formula & case & theory & remark & ¹⁷O C_Q [MHz] \\
\hline
InGaZnO₄ with an amorphous structure & O atom (bonded to 1 Ga and 2 Zn; 2.93 Å from the defect) at an O vacancy (charge 0; the missing O was bonded to 2 Ga and 1 Zn; nearest metals In at 2.1 Å, Zn at 2.1 Å, Ga at 2.2 Å, Ga at 2.9 Å and In at 3.2 Å) & HSE06 on r2SCAN geometries & such values missed their lab check; a learned potential made the glass & 5.65 \\